Relaxed structures from a DFT study of a Ga vacancy near the interface of Al2O3 on As-terminated In0.5Ga0.5As(001)

They can include metastable forms and reference structures, such as a clean host or a free molecule. Learned potentials proposed many of the starting structures, and made any amorphous part.

A periodic cell (Al58As56Ga23H4In24O81, charge -1, net moment 2 μB), relaxed in r2SCAN:
246
Lattice="11.849 0 0 0 11.7451 0 -0.5169 -0.4714 31.2563" pbc="T T T"
As 0.926 0.726 0.223
As 7.927 2.059 0.247
As 4.126 4.673 0.192
As 8.106 7.726 0.26
As 10.633 4.808 0.402
H 5.236 5.692 0.396
As 0.658 6.481 0.51
As 3.468 9.346 0.639
As 9.582 9.688 0.665
In 11.78 2.73 1.585
In 5.782 8.703 1.588
Ga 2.631 11.452 1.635
In 5.71 2.906 1.724
Ga 8.498 -0.012 1.787
Ga 2.615 5.679 1.904
Ga 8.993 5.917 1.866
In 11.676 8.594 1.911
As 4.089 1.281 3.038
As 10.062 1.369 3.137
As 7.377 4.402 3.131
As 4.173 7.151 3.183
As 1.401 4.095 3.308
As 1.377 10.11 3.32
As 7.219 10.165 3.255
As 10.114 7.263 3.528
Ga 8.662 2.805 4.618
Ga 2.817 2.693 4.716
In 5.71 5.701 4.728
Ga 2.824 8.627 4.696
In 5.579 11.615 4.731
In 11.62 11.649 4.714
In 11.71 5.628 4.801
Ga 8.653 8.752 4.801
As 7.275 1.351 6.117
As 1.51 1.209 6.175
As 4.169 4.174 6.188
As 10.021 4.202 6.18
As 1.444 7.173 6.173
As 7.263 7.24 6.186
As 3.947 10.19 6.219
As 10.062 10.173 6.218
Ga 8.666 -0.097 7.603
In -0.108 2.727 7.589
Ga 2.788 5.688 7.605
Ga 8.665 5.747 7.631
In 5.645 8.757 7.639
In -0.122 8.695 7.675
In 5.682 2.687 7.763
As 3.932 1.163 8.973
As 1.551 10.179 9.03
As 10.079 1.323 9.065
As 1.426 4.252 9.087
As 7.322 4.266 9.091
As 4.135 7.162 9.076
As 10.046 7.216 9.082
As 7.299 10.205 9.092
In -0.114 -0.147 10.488
In 5.679 -0.025 10.525
Ga 2.886 2.768 10.489
Ga 8.734 2.816 10.514
In 11.633 5.704 10.531
Ga 2.761 8.629 10.523
Ga 8.685 8.728 10.539
In 5.719 5.729 10.574
As 1.414 1.398 11.97
As 7.368 1.403 12.003
As 10.084 4.211 12.046
As 1.368 7.166 12.006
As 7.315 7.235 12.001
As 4.195 10.068 11.963
As 10.107 10.175 12.008
As 4.132 4.254 12.068
Ga 2.798 -0.156 13.278
Ga 8.779 -0.008 13.445
Ga 8.67 5.721 13.392
In 5.811 2.85 13.538
Ga 2.688 5.68 13.482
In -0.178 8.666 13.492
In -0.144 2.785 13.577
In 5.755 8.662 13.569
As 4.149 1.251 14.775
As 1.44 10.258 14.817
As 4.016 7.136 14.934
As 9.981 7.148 14.868
As 7.441 10.275 14.869
As 10.141 1.347 15.131
As 1.398 4.248 15.139
As 7.331 4.429 15.052
In 5.646 -0.196 16.34
Ga 8.8 8.791 16.307
Ga 2.861 8.872 16.279
Ga 2.8 2.526 16.399
Ga 8.713 2.934 16.445
In 11.54 5.791 16.473
In -0.08 -0.225 16.605
In 5.534 5.735 16.566
As 0.764 7.981 17.507
As 6.599 7.987 17.511
H 8.435 0.335 17.73
As 2.128 0.597 17.791
As 7.33 1.376 17.75
As 4.567 3.524 17.76
As 10.653 9.472 17.93
As 4.693 9.626 17.87
As 9.993 4.524 18.243
H 1.08 7.68 18.96
Al 3.008 3.97 19.432
O 9.61 -0.228 19.745
O 1.408 4.683 19.75
O 6.887 5.905 19.824
Al -0.167 3.767 19.857
Al 6.927 7.854 19.902
O 0 1.979 19.968
Al 8.643 5.719 19.97
Al 1.578 1.075 20.082
Al 7.471 1.758 20.172
O 6.949 9.623 20.193
O 4.513 0.378 20.322
O 8.78 7.495 20.401
Al 10.407 1.066 20.498
O 9.137 2.348 20.523
Al 8.333 10.684 20.515
O 3.824 5.179 20.557
Al 5.619 10.833 20.591
Al 4.506 1.995 20.748
O 2.743 2.524 20.664
O 6.113 2.815 20.703
O 7.123 0.183 20.931
Al 5.481 5.758 20.871
Al 2.133 5.859 21.036
O 5.459 7.525 21.081
O 1.145 -0.098 21.288
O 2.638 7.537 21.402
O 11.149 3.883 21.588
O 8.747 4.972 21.605
O 0.389 6.409 21.595
Al 9.852 8.26 21.655
O -0.3 8.912 21.841
O 9.134 9.886 21.879
Al 9.342 3.337 22.017
Al 4.151 8.332 22.002
O 4.739 10.049 22.002
O 10.504 0.754 22.279
O 6.245 5.144 22.403
Al 1.087 7.871 22.383
Al 0.658 10.42 22.371
O 4.424 2.676 22.491
Al 6.189 3.343 22.458
O 1.991 4.782 22.497
Al 0.19 5.006 22.625
O 7.805 2.567 22.652
Al 2.716 3.21 22.719
Al 7.93 5.914 22.919
O 9.297 7.177 22.986
O 1.94 9.414 23.031
Al 9.743 10.868 23.216
Al 11.42 1.857 23.335
O 1.246 2.437 23.297
Al 4.802 10.99 23.565
O 5.897 0.758 23.741
O 10.11 3.014 23.677
O 4.111 7.728 23.708
O 11.416 10.741 23.821
O 8.478 0.036 24.01
Al 7.476 1.494 24.018
O 3.539 0.525 24.106
O 1.243 7.31 24.081
O 7.099 7.079 24.218
O 6.121 3.16 24.309
O -0.401 5.184 24.312
Al 4.64 1.953 24.428
O 8.318 4.868 24.386
O 6.142 10.02 24.361
O 9.066 9.451 24.526
O 3.229 3.306 24.606
Al 8.82 7.729 24.621
Al 2.591 8.578 24.558
Al 5.402 7.191 24.776
O 3.776 9.978 24.839
Al 9.965 4.306 24.905
O -0.018 1.405 25.009
Al 7.723 10.457 24.956
Al 6.687 4.628 25.111
Al 1.537 2.399 25.201
O 5.126 5.486 25.261
Al 0.827 6.092 25.312
Al -0.124 -0.28 25.402
Al 3.029 -0.29 25.663
O 7.897 1.667 25.814
Al 3.61 4.619 25.802
O 2.486 5.906 25.929
O 1.366 10.742 25.928
O 9.58 6.971 25.954
Al 5.327 9.854 25.983
O 0.984 3.692 26.23
O 2.465 1.308 26.275
O 4.945 1.976 26.255
O 5.334 8.095 26.307
O 2.25 8.441 26.317
O 10.324 0.044 26.483
O 9.862 3.459 26.451
Al 9.527 1.669 26.609
O 7.118 10.254 26.59
Al 6.556 2.327 26.777
O 6.825 4.09 26.756
O 0.307 6.717 26.89
O 4.422 11.116 26.871
Al 10.596 7.547 27.244
O 11.154 9.249 27.261
Al 1.15 9.557 27.34
O 3.514 3.858 27.444
Al 3.502 2.037 27.536
Al 2.15 6.98 27.474
Al 1.109 3.661 27.971
Al 5.211 7.619 28.042
Al 10.633 10.821 27.993
O 3.842 6.523 28.24
Al 9.697 3.706 28.316
Al 6.762 4.85 28.349
Al 7.7 10.013 28.257
O 9.381 1.931 28.377
O 6.899 2.019 28.44
O 6.597 6.586 28.414
O 8.423 8.46 28.363
O 0.476 11.131 28.365
O 1.855 2.132 28.609
Al 4.754 11.216 28.642
O 11.361 4.1 28.681
O 1.685 5.3 28.691
O 1.78 8.444 28.657
O 9.054 11.113 28.717
O 8.471 4.916 28.758
O 10.356 6.752 28.834
O 4.706 9.157 28.773
O 4.458 1.337 28.894
Al 3.624 4.889 28.977
O 6.549 11.163 29.005
Al 8.451 6.86 29.105
Al 7.997 0.8 29.222
O 5.428 4.1 29.209
O 2.979 11.034 29.178
Al 1.556 0.459 29.355
Al -0.081 5.722 29.369
Al 3.065 9.271 29.591
Al 5.664 2.357 29.719
H 9.485 9.447 30.494

A periodic cell (Al58As56Ga23H4In24O81, charge +1), relaxed in r2SCAN:
246
Lattice="11.849 0 0 0 11.7451 0 -0.5169 -0.4714 31.2563" pbc="T T T"
As 4.139 4.491 0.203
As 1.012 0.704 0.272
As 7.961 2.031 0.263
As 8.148 7.687 0.261
As 10.643 4.751 0.405
H 5.247 5.499 0.47
As 0.679 6.404 0.486
As 3.501 9.336 0.656
As 9.615 9.659 0.661
In 5.844 8.697 1.512
In 11.791 2.685 1.585
Ga 2.747 11.462 1.643
In 5.742 2.728 1.803
Ga 8.523 11.713 1.784
Ga 2.613 5.522 1.855
Ga 9.017 5.87 1.863
In 11.713 8.537 1.852
As 7.394 4.34 3.116
As 4.231 7.028 3.071
As 10.105 1.326 3.16
As 7.247 10.13 3.227
As 4.19 1.055 3.265
As 1.43 3.99 3.343
As 1.414 10.109 3.297
As 10.173 7.222 3.5
Ga 2.564 8.249 4.324
Ga 8.665 2.761 4.603
Ga 2.913 2.639 4.729
In 5.749 5.652 4.702
Ga 8.668 8.694 4.709
In 11.595 11.548 4.736
In 11.711 5.555 4.772
In 5.591 11.176 5.026
As 7.257 1.282 6.063
As 7.249 7.262 6.126
As 1.415 1.284 6.229
As 4.164 4.202 6.185
As 9.98 4.212 6.169
As 1.425 7.164 6.169
As 9.971 10.171 6.209
In 5.629 9.083 7.203
Ga 8.64 -0.036 7.625
In 5.775 2.759 7.629
Ga 2.844 5.76 7.61
Ga 8.636 5.801 7.584
In 11.651 8.72 7.586
In 11.646 2.837 7.665
As 2.868 11.568 7.659
As 4.185 7.431 8.852
As 7.253 10.21 9.008
As 10.012 1.396 9.085
As 7.285 4.346 9.078
As 1.395 4.368 9.061
As 10.025 7.257 9.059
As 1.342 10.25 9.129
As 4.072 1.396 9.167
Ga 8.679 2.898 10.525
In 5.665 5.912 10.454
Ga 2.796 8.694 10.478
Ga 8.633 8.761 10.506
In 5.745 -0.111 10.598
In 11.579 -0.019 10.609
Ga 2.707 2.93 10.577
In 11.593 5.779 10.55
As 1.36 7.266 11.947
As 1.361 1.459 12.013
As 7.326 1.472 12
As 10.052 4.268 12.039
As 4.124 4.383 11.991
As 7.281 7.287 11.979
As 4.155 10.105 11.982
As 10.016 10.206 12.022
Ga 2.777 -0.096 13.301
Ga 8.633 5.77 13.391
Ga 8.721 0.039 13.471
In 5.762 2.94 13.521
Ga 2.654 5.763 13.451
In -0.208 8.72 13.484
In -0.199 2.862 13.621
In 5.735 8.698 13.588
As 4.124 1.324 14.76
As 9.956 7.196 14.85
As 1.405 10.312 14.801
As 3.989 7.178 14.917
As 7.387 10.33 14.881
As 7.3 4.48 15.042
As 10.096 1.391 15.132
As 1.377 4.33 15.114
Ga 8.765 8.835 16.3
Ga 2.834 8.92 16.261
In 5.601 -0.133 16.361
Ga 2.769 2.595 16.388
Ga 8.676 2.98 16.464
In 11.506 5.84 16.478
In -0.11 -0.176 16.608
In 5.495 5.778 16.566
As 0.741 8.03 17.482
As 6.574 8.017 17.503
H 8.409 0.367 17.715
As 4.555 3.568 17.727
As 2.111 0.645 17.757
As 7.305 1.408 17.764
As 4.66 9.653 17.849
As 10.624 9.517 17.911
As 9.99 4.533 18.236
H 1.068 7.744 18.934
Al 3.014 3.969 19.438
O 9.597 -0.22 19.734
O 1.41 4.679 19.753
O 6.878 5.914 19.812
Al -0.163 3.764 19.86
Al 6.917 7.86 19.903
O 0 1.976 19.963
Al 8.633 5.725 19.972
Al 1.579 1.075 20.074
Al 7.465 1.765 20.198
O 6.939 9.632 20.184
O 4.513 0.361 20.313
O 8.775 7.5 20.396
Al 10.403 1.066 20.494
O 9.137 2.353 20.515
Al 8.332 10.684 20.515
O 2.755 2.512 20.642
O 3.826 5.171 20.565
Al 5.628 10.837 20.627
O 6.088 2.809 20.709
Al 4.497 1.966 20.785
O 7.126 0.184 20.949
Al 5.48 5.759 20.874
Al 2.134 5.851 21.048
O 5.457 7.528 21.082
O 1.158 -0.112 21.269
O 2.638 7.528 21.414
O 11.147 3.883 21.587
O 8.739 4.971 21.6
O 0.39 6.401 21.606
Al 9.853 8.255 21.657
O -0.296 8.905 21.843
O 9.137 9.882 21.873
Al 9.341 3.337 22.014
Al 4.149 8.324 22.015
O 4.741 10.043 22.017
O 10.508 0.748 22.272
O 6.243 5.142 22.405
Al 1.085 7.861 22.399
Al 0.671 10.412 22.363
O 4.415 2.658 22.511
Al 6.183 3.342 22.464
O 1.989 4.77 22.508
O 7.799 2.559 22.639
Al 0.187 4.999 22.633
Al 2.717 3.208 22.755
Al 7.93 5.909 22.925
O 9.302 7.168 22.986
O 1.943 9.402 23.042
Al 9.752 10.861 23.211
Al 11.418 1.845 23.341
O 1.249 2.417 23.312
Al 4.806 10.975 23.582
O 5.902 0.744 23.742
O 10.108 3.004 23.673
O 4.116 7.715 23.72
O 11.428 10.741 23.812
O 8.486 0.028 24.009
Al 7.482 1.484 24.012
O 3.545 0.508 24.123
O 1.243 7.298 24.102
O 7.108 7.072 24.226
O 6.127 3.148 24.314
O -0.393 5.168 24.327
Al 4.648 1.934 24.436
O 8.321 4.857 24.389
O 6.149 10.007 24.372
O 9.079 9.443 24.527
O 3.233 3.292 24.624
Al 8.832 7.721 24.623
Al 2.595 8.563 24.568
Al 5.412 7.179 24.783
Al 9.967 4.293 24.903
O 3.782 9.96 24.855
O -0.031 1.399 25.024
Al 7.733 10.448 24.958
Al 6.695 4.613 25.12
Al 1.536 2.381 25.215
O 5.136 5.474 25.274
Al 0.836 6.07 25.332
Al -0.117 -0.295 25.399
Al 3.033 -0.309 25.675
O 7.909 1.65 25.814
Al 3.623 4.605 25.813
O 2.498 5.89 25.949
O 1.367 10.728 25.947
O 9.596 6.963 25.958
Al 5.337 9.838 25.991
O 0.998 3.676 26.247
O 2.469 1.29 26.288
O 4.96 1.948 26.265
O 5.344 8.079 26.321
O 2.256 8.425 26.332
O 9.872 3.443 26.448
O 10.333 0.015 26.488
Al 9.546 1.648 26.595
O 7.131 10.244 26.597
Al 6.572 2.304 26.782
O 6.831 4.069 26.766
O 0.321 6.679 26.932
O 4.428 11.093 26.888
Al 10.609 7.533 27.248
O 11.171 9.228 27.276
Al 1.16 9.538 27.353
Al 3.523 2.013 27.536
O 3.539 3.832 27.453
Al 2.179 6.967 27.48
Al 1.123 3.627 27.984
Al 10.645 10.802 27.995
Al 5.231 7.597 28.052
Al 9.71 3.684 28.299
O 3.861 6.501 28.267
Al 7.713 9.998 28.258
O 9.394 1.908 28.37
Al 6.776 4.822 28.359
O 6.615 6.559 28.427
O 8.426 8.444 28.38
O 0.482 11.109 28.398
O 6.913 2.011 28.456
O 1.87 2.105 28.627
O 11.371 4.083 28.683
O 1.716 5.257 28.714
O 1.796 8.42 28.675
O 9.072 11.09 28.734
Al 4.772 11.196 28.65
O 8.486 4.89 28.767
O 10.363 6.738 28.842
O 4.727 9.133 28.798
O 4.472 1.315 28.906
Al 3.64 4.855 28.98
O 6.568 11.152 29.016
Al 8.462 6.833 29.087
Al 8.018 0.781 29.212
O 5.442 4.085 29.239
O 2.999 11.012 29.2
Al -0.051 5.716 29.314
Al 1.58 0.435 29.359
Al 3.084 9.251 29.594
Al 5.673 2.335 29.725
H 9.508 9.405 30.485

A periodic cell (Al58As56Ga23H4In24O81, net moment 1 μB), relaxed in r2SCAN:
246
Lattice="11.849 0 0 0 11.7451 0 -0.5169 -0.4714 31.2563" pbc="T T T"
As 0.907 0.797 0.245
As 7.96 2.12 0.224
As 4.137 4.828 0.25
As 8.095 7.84 0.272
As 10.764 5.059 0.43
H 5.266 5.838 0.39
As 0.757 6.771 0.576
As 3.406 9.42 0.69
As 9.599 9.785 0.683
In 11.802 2.867 1.538
In 5.76 8.817 1.6
Ga 2.632 11.556 1.648
In 5.729 3.022 1.651
Ga 8.533 0.091 1.774
Ga 9.014 6.072 1.851
Ga 2.645 5.861 1.958
In 11.705 8.847 2.058
As 4.134 1.371 2.991
As 10.114 1.476 3.108
As 7.39 4.515 3.065
As 7.252 10.246 3.246
As 1.439 4.193 3.283
As 4.185 7.319 3.273
As 10.148 7.367 3.542
As 1.393 10.432 3.52
Ga 8.701 2.933 4.515
Ga 2.84 2.74 4.64
In 5.666 0.023 4.663
In 5.742 5.781 4.697
Ga 2.766 8.767 4.749
In 11.722 5.687 4.768
Ga 8.682 8.838 4.798
In 11.708 0.378 4.993
As 7.395 1.398 6.067
As 4.195 4.205 6.123
As 10.049 4.234 6.138
As 1.475 7.201 6.178
As 7.334 7.264 6.164
As 4.179 10.21 6.25
As 10.124 10.285 6.152
In -0.117 2.406 7.13
As 2.693 -0.089 7.634
Ga 8.713 -0.11 7.607
In 5.788 2.764 7.595
Ga 2.794 5.636 7.572
Ga 8.71 5.746 7.584
In 11.67 8.695 7.569
In 5.756 8.651 7.708
As 1.367 4.017 8.814
As 10.133 1.338 8.995
As 4.233 1.211 9.12
As 7.361 4.259 9.077
As 4.146 7.092 9.056
As 10.107 7.177 9.062
As 1.496 10.066 9.137
As 7.399 10.132 9.09
Ga 2.753 2.739 10.445
In -0.169 5.533 10.384
In 11.669 -0.139 10.511
Ga 8.778 2.782 10.472
Ga 8.747 8.648 10.55
In 5.735 5.677 10.57
Ga 2.837 8.511 10.57
In 5.838 11.508 10.645
As 1.369 7.032 11.92
As 1.409 1.339 11.971
As 7.423 1.37 11.993
As 4.126 4.156 11.991
As 10.113 4.168 12.005
As 7.333 7.182 11.991
As 4.205 9.989 12.002
As 10.126 10.117 12.012
Ga 2.808 11.541 13.288
Ga 2.69 5.588 13.442
Ga 8.688 5.661 13.373
In -0.154 8.558 13.441
Ga 8.802 -0.066 13.46
In 5.809 2.782 13.516
In -0.153 2.748 13.58
In 5.785 8.584 13.6
As 4.157 1.198 14.77
As 9.992 7.09 14.843
As 1.435 10.175 14.767
As 4.019 7.047 14.89
As 7.445 10.233 14.871
As 7.331 4.371 15.017
As 10.143 1.297 15.131
As 1.403 4.194 15.124
Ga 2.869 8.803 16.225
Ga 8.806 8.731 16.291
Ga 2.797 2.471 16.397
Ga 8.699 2.887 16.449
In 5.646 11.496 16.352
In 11.538 5.738 16.466
In 5.532 5.675 16.55
In -0.073 11.45 16.579
As 0.772 7.929 17.474
As 6.598 7.932 17.489
H 8.426 0.301 17.749
As 4.557 3.493 17.741
As 2.123 0.528 17.762
As 7.315 1.335 17.766
As 4.667 9.549 17.822
As 10.656 9.415 17.905
As 9.976 4.494 18.235
H 1.105 7.644 18.926
Al 3.003 3.95 19.423
O 9.622 -0.256 19.739
O 1.4 4.665 19.742
O 6.87 5.895 19.821
O -0.01 1.96 19.945
Al -0.173 3.748 19.854
Al 6.912 7.844 19.895
Al 8.626 5.707 19.967
Al 1.563 1.049 20.051
Al 7.451 1.743 20.197
O 6.937 9.621 20.17
O 4.537 0.345 20.314
O 8.768 7.484 20.396
Al 10.4 1.05 20.496
O 9.122 2.329 20.521
O 3.813 5.164 20.545
Al 8.341 10.664 20.507
O 2.74 2.478 20.582
O 6.078 2.786 20.714
Al 5.646 10.829 20.655
Al 4.476 1.957 20.764
Al 5.464 5.752 20.869
O 7.145 0.164 20.968
Al 2.124 5.843 21.03
O 5.448 7.521 21.08
O 1.133 -0.115 21.27
O 2.634 7.519 21.408
O 11.138 3.867 21.581
O 8.731 4.962 21.601
O 0.38 6.398 21.589
Al 9.842 8.24 21.659
O -0.31 8.897 21.841
O 9.122 9.865 21.879
Al 9.324 3.326 22.012
Al 4.141 8.32 22.017
O 4.74 10.037 22.029
O 10.494 0.747 22.278
O 6.224 5.134 22.4
Al 1.08 7.859 22.383
Al 0.647 10.41 22.365
O 4.379 2.665 22.496
Al 6.157 3.333 22.464
O 1.975 4.771 22.495
O 7.78 2.561 22.647
Al 0.172 4.998 22.619
Al 2.703 3.225 22.808
Al 7.907 5.902 22.918
O 9.274 7.163 22.99
O 1.932 9.406 23.03
Al 9.726 10.844 23.22
Al 11.399 1.85 23.343
O 1.229 2.427 23.33
Al 4.781 10.98 23.593
O 5.877 0.755 23.741
O 10.09 3.01 23.671
O 4.098 7.724 23.725
O 11.403 10.73 23.817
O 8.463 0.02 24.01
Al 7.464 1.477 24.008
O 3.523 0.519 24.133
O 1.231 7.303 24.081
O 7.076 7.066 24.232
O 6.089 3.163 24.312
O 11.435 5.178 24.308
Al 4.624 1.943 24.45
O 8.294 4.858 24.382
O 6.125 10.017 24.385
O 9.048 9.436 24.532
O 3.21 3.309 24.638
Al 8.8 7.713 24.631
Al 2.571 8.572 24.57
Al 5.384 7.192 24.801
Al 9.944 4.308 24.895
O 3.756 9.971 24.86
O -0.064 1.398 25.027
Al 7.711 10.449 24.974
Al 6.665 4.63 25.116
Al 1.495 2.386 25.24
O 5.104 5.487 25.283
Al 0.806 6.094 25.315
Al -0.151 -0.296 25.403
Al 3.007 -0.297 25.688
O 7.883 1.667 25.798
Al 3.593 4.623 25.834
O 2.456 5.896 25.949
O 1.34 10.74 25.943
O 9.557 6.955 25.967
Al 5.312 9.852 26.006
O 2.442 1.302 26.299
O 4.924 1.973 26.271
O 0.948 3.68 26.262
O 5.316 8.095 26.337
O 2.221 8.435 26.329
O 9.839 3.458 26.436
O 10.291 0.018 26.478
Al 9.518 1.658 26.586
O 7.102 10.26 26.609
Al 6.543 2.326 26.764
O 6.807 4.092 26.764
O 0.283 6.715 26.887
O 4.4 11.106 26.897
Al 10.579 7.528 27.259
O 11.13 9.236 27.274
Al 1.122 9.549 27.35
O 3.493 3.86 27.47
Al 2.103 6.975 27.495
Al 3.477 2.041 27.558
Al 1.064 3.665 28.003
Al 10.605 10.809 27.994
Al 5.173 7.615 28.073
Al 9.66 3.705 28.276
O 3.799 6.522 28.259
Al 7.673 10.012 28.277
O 9.363 1.927 28.354
O 6.884 2.001 28.422
Al 6.729 4.842 28.366
O 8.389 8.457 28.375
O 0.441 11.129 28.383
O 6.561 6.578 28.455
O 1.831 2.136 28.63
O 11.31 4.083 28.707
O 1.636 5.279 28.747
O 1.751 8.448 28.674
O 9.033 11.108 28.728
Al 4.728 11.212 28.666
O 8.439 4.898 28.783
O 4.666 9.148 28.82
O 4.436 1.335 28.915
O 10.32 6.743 28.854
Al 3.574 4.895 29.004
O 6.524 11.157 29.031
Al 8.422 6.862 29.118
Al 7.996 0.804 29.212
O 5.401 4.082 29.229
O 2.948 11.042 29.197
Al 1.525 0.464 29.361
Al -0.176 5.682 29.488
Al 3.018 9.282 29.616
Al 5.668 2.344 29.702
H 9.553 9.513 30.524

A periodic cell (Al58As56Ga23H4In24O81, charge -2, net moment 1 μB), relaxed in r2SCAN:
246
Lattice="11.849 0 0 0 11.7451 0 -0.5169 -0.4714 31.2563" pbc="T T T"
As 0.914 0.783 0.24
As 8.002 2.123 0.226
As 4.126 4.775 0.222
As 8.1 7.815 0.259
As 10.724 4.982 0.411
H 5.251 5.785 0.396
As 0.722 6.694 0.582
As 3.39 9.361 0.668
As 9.609 9.758 0.674
In 11.812 2.847 1.577
In 5.707 2.927 1.64
In 5.74 8.774 1.605
Ga 2.65 11.508 1.634
Ga 8.563 0.068 1.782
Ga 8.99 6.007 1.838
Ga 2.615 5.765 1.963
In 11.686 8.787 2.063
As 4.088 1.338 2.966
As 7.351 4.456 3.047
As 10.144 1.427 3.135
As 4.17 7.244 3.249
As 7.261 10.206 3.223
As 1.494 4.088 3.328
As 10.12 7.304 3.535
As 1.382 10.383 3.497
Ga 8.683 2.879 4.495
In 5.64 -0.014 4.602
In 11.73 5.61 4.716
In 5.686 5.685 4.708
Ga 2.752 8.708 4.713
Ga 2.601 2.357 4.83
Ga 8.671 8.796 4.802
In -0.024 0.413 5.045
As 7.352 1.362 6.045
As 4.095 4.1 6.058
As 10.016 4.207 6.108
As 7.288 7.221 6.133
As 10.132 10.279 6.103
As 1.447 7.155 6.15
As 4.161 10.166 6.202
In 11.626 2.385 7.196
As 2.657 -0.11 7.548
Ga 2.785 5.579 7.526
In 11.64 8.662 7.53
In 5.738 2.762 7.554
Ga 8.671 5.71 7.552
Ga 8.682 11.59 7.564
In 5.715 8.607 7.682
As 1.332 3.991 8.8
As 10.051 1.279 9.028
As 4.103 7.053 9.041
As 10.083 7.125 9.019
As 4.191 1.178 9.068
As 7.327 4.221 9.061
As 1.474 10.032 9.092
As 7.365 10.091 9.056
Ga 2.723 2.701 10.408
In 11.644 5.497 10.371
Ga 8.714 2.744 10.484
Ga 2.795 8.484 10.548
Ga 8.724 8.594 10.497
In 11.651 11.55 10.485
In 5.695 5.638 10.552
In 5.795 11.477 10.598
As 1.384 1.302 11.945
As 1.339 6.993 11.914
As 7.367 1.318 11.991
As 4.083 4.113 11.973
As 10.075 4.133 12.001
As 7.298 7.155 11.962
As 4.177 9.957 11.985
As 10.104 10.039 11.964
Ga 2.784 11.514 13.277
Ga 8.8 -0.13 13.404
Ga 2.662 5.549 13.435
Ga 8.637 5.634 13.354
In -0.181 8.52 13.43
In 5.77 2.755 13.503
In -0.185 2.693 13.563
In 5.756 8.551 13.585
As 4.13 1.169 14.779
As 9.958 7.053 14.834
As 1.417 10.141 14.759
As 3.99 7.014 14.895
As 7.42 10.204 14.852
As 7.291 4.337 14.992
As 10.113 1.216 15.078
As 1.366 4.154 15.123
Ga 2.855 8.782 16.228
Ga 8.78 8.707 16.271
Ga 2.767 2.44 16.405
Ga 8.763 2.895 16.403
In 5.646 11.48 16.359
In 5.534 5.651 16.534
In 11.505 5.713 16.47
In -0.093 11.427 16.552
As 0.746 7.916 17.466
As 6.582 7.915 17.502
H 8.425 0.301 17.728
As 7.325 1.347 17.732
As 2.093 0.512 17.785
As 4.534 3.467 17.762
As 4.654 9.533 17.835
As 10.627 9.398 17.887
As 9.979 4.545 18.308
H 1.065 7.616 18.919
Al 3.008 3.985 19.437
O 9.642 -0.215 19.749
O 1.416 4.704 19.769
Al -0.172 3.809 19.883
O 6.908 5.926 19.856
Al 6.928 7.872 19.903
O 0 2.012 19.965
Al 8.675 5.758 20.003
Al 1.562 1.086 20.064
Al 7.471 1.77 20.153
O 6.95 9.653 20.167
O 4.544 0.388 20.316
O 8.769 7.541 20.428
Al 10.411 1.096 20.502
O 9.129 2.364 20.539
Al 8.354 10.7 20.5
O 2.74 2.521 20.633
O 3.836 5.197 20.555
Al 5.655 10.866 20.635
Al 4.506 2.013 20.724
O 6.119 2.825 20.707
Al 5.49 5.781 20.882
O 7.155 0.201 20.953
Al 2.144 5.876 21.045
O 5.464 7.551 21.092
O 1.134 -0.074 21.288
O 2.647 7.556 21.411
O 11.163 3.879 21.628
O 8.756 4.997 21.637
O 0.4 6.423 21.611
Al 9.848 8.288 21.678
O -0.298 8.931 21.847
O 9.134 9.916 21.887
Al 9.335 3.355 22.035
Al 4.157 8.356 22.015
O 4.755 10.074 22.022
O 10.502 0.79 22.29
O 6.24 5.162 22.417
Al 1.093 7.894 22.385
Al 0.658 10.442 22.374
O 4.416 2.694 22.481
Al 6.181 3.358 22.461
O 2.006 4.802 22.509
Al 0.201 5.024 22.642
O 7.8 2.596 22.674
Al 2.724 3.233 22.753
Al 7.924 5.938 22.937
O 9.294 7.202 23.007
O 1.947 9.442 23.03
Al 9.743 10.911 23.212
Al 11.418 1.9 23.342
O 1.25 2.462 23.319
Al 4.801 11.014 23.588
O 10.099 3.04 23.702
O 4.112 7.756 23.723
O 5.894 0.782 23.753
O 11.412 10.761 23.82
O 8.475 0.059 24.021
Al 7.475 1.516 24.028
O 3.538 0.549 24.126
O 1.244 7.345 24.084
O 7.091 7.107 24.234
O 6.103 3.186 24.317
O -0.397 5.211 24.325
Al 4.639 1.975 24.449
O 8.305 4.895 24.405
O 6.143 10.046 24.38
O 9.065 9.471 24.541
O 3.232 3.327 24.625
Al 8.815 7.751 24.642
Al 2.588 8.607 24.57
Al 5.397 7.218 24.798
Al 9.958 4.344 24.918
O 3.777 10.003 24.855
O -0.024 1.424 25.013
Al 7.727 10.479 24.972
Al 6.673 4.649 25.123
Al 1.53 2.413 25.226
O 5.115 5.513 25.28
Al 0.818 6.141 25.318
Al -0.129 -0.262 25.403
Al 3.027 -0.269 25.685
O 7.896 1.697 25.816
Al 3.599 4.644 25.826
O 2.466 5.921 25.942
O 1.361 10.759 25.927
O 9.576 6.983 25.968
Al 5.33 9.879 26.003
O 2.464 1.325 26.298
O 4.941 1.995 26.273
O 0.975 3.696 26.258
O 5.329 8.122 26.33
O 2.247 8.458 26.328
O 10.319 0.063 26.481
O 9.856 3.491 26.457
Al 9.53 1.696 26.604
O 7.118 10.28 26.605
Al 6.554 2.348 26.786
O 6.814 4.113 26.768
O 0.295 6.758 26.886
O 4.417 11.13 26.895
Al 10.584 7.566 27.269
O 11.147 9.272 27.27
Al 1.143 9.575 27.345
O 3.506 3.883 27.465
Al 2.119 6.993 27.502
Al 3.495 2.063 27.565
Al 1.095 3.691 27.997
Al 10.633 10.847 27.997
Al 5.189 7.641 28.068
Al 9.687 3.73 28.312
O 3.821 6.542 28.25
Al 7.7 10.03 28.272
O 6.905 2.021 28.437
O 9.389 1.952 28.37
Al 6.75 4.875 28.364
O 6.581 6.61 28.435
O 8.429 8.475 28.354
O 0.476 11.158 28.365
O 1.855 2.159 28.631
O 11.345 4.112 28.705
O 1.657 5.324 28.721
O 1.765 8.473 28.666
O 9.055 11.131 28.718
Al 4.748 11.232 28.668
O 8.458 4.932 28.772
O 4.68 9.171 28.811
O 4.464 1.357 28.914
O 10.345 6.766 28.855
Al 3.603 4.916 29.005
O 6.543 11.166 29.026
Al 8.446 6.886 29.127
Al 8.019 0.823 29.232
O 5.424 4.11 29.219
O 2.973 11.062 29.203
Al 1.546 0.485 29.377
Al -0.142 5.713 29.482
Al 3.034 9.299 29.62
Al 5.687 2.373 29.726
H 9.588 9.479 30.521
